Computed values

formula & space group & system & theory & remark & result \\
\hline
NiLi$_2$O$_2$F & C2/m, no. 12 & - & r²SCAN+U & - & net spin moment 0.00 Bohr magnetons per atom \\
La(CN2)F & Cmcm & - & rev-vdW-DF2 & - & mean atomic volume 13.2 Å^3/atom \\
nickel indium arsenide Ni$_7$InAs$_2$ & I4/mmm, no. 139 & (114)-oriented surface, no spin & r²SCAN+rVV10 & - & electron work function 4.94 eV \\
intermetallic Ni$_3$In & Pm$\bar{3}$m, no. 221 & (221)-oriented surface & DFT-r2SCAN & - & electron work function 4.42 eV \\
orthorhombic nickel germanide & - & - & DFT-r2SCAN & - & modulus of rigidity (G) 71 GPa; elastic modulus (E) 184 GPa \\
ordered In$_{0.75}$Al$_{0.25}$P & P$\bar{4}$3m, no. 215 & bands: hse06, direction: fastest, kelvin: 600, field: 100, length: 50, height: 0.72 & ensemble Monte Carlo (on r²SCAN's valleys corrected by HSE06, with an input set by hand) & with an input chosen by hand & maximum of the electron velocity–field curve at 600 K 1.28 10⁷ cm/s; applied field at 600 K needed to bring electrons to 90% of their highest drift velocity 22 kV/cm; field of maximum electron drift velocity E$_{peak}$ (T = 600 K) 33 kV/cm; percentage fall in electron velocity from its maximum on doubling the field at 600 K 26 %; electron v$_d$ at 100 kV/cm, 600 K 0.73 10⁷ cm/s; average carrier energy for electrons at 600 K under a 100 kV/cm applied field 0.696 eV \\
GaSbSe3 & Pnma & - & G0W0 from r²SCAN, with spin-orbit coupling where it matters, at 300 K & - & n-type DOS effective mass m$_d$* at the G₀W₀ level 0.51 m0 \\
KTiPSe5 & C2/m & - & DFT-r2SCAN & - & ρ$_{calc}$ 3.68 g/cm³; signed distance to the hull of all other phases (positive above) -16 meV per atom; energy of cohesion 3.60 eV/atom \\